compound	space group	system	method	result
GaAl7N8	Cm	Co on Ga's site, an ordered alloy	r2SCAN meta-GGA	nearest-neighbour Co–N distance, charge state +2 1.81 Å; distance of the Co atom from the lattice site, charge +2 0.01 Å; nearest-neighbour Co–N distance, charge state 0 1.94 Å; distance of the Co atom from the lattice site, charge 0 0.01 Å; nearest-neighbour Co–N distance, charge state -1 2.01 Å; distance of the Co atom from the lattice site, charge -1 0.02 Å
wurtzite AlN	P63mc	Co on Al's site	DD-RSH-CAM	nearest-neighbour Co–N distance, charge state +1 1.88 Å; distance of the Co atom from the lattice site, charge +1 0.13 Å; nearest-neighbour Co–N distance, charge state 0 1.93 Å; distance of the Co atom from the lattice site, charge 0 0.02 Å; nearest-neighbour Co–N distance, charge state -1 2.03 Å; distance of the Co atom from the lattice site, charge -1 0.01 Å
h-boron nitride	-	boron-site cobalt (Co_B)	HSE06 hybrid DFT	nearest-neighbour Co–N distance, charge state -2 1.89 Å; distance of the Co atom from the lattice site, charge -2 1.28 Å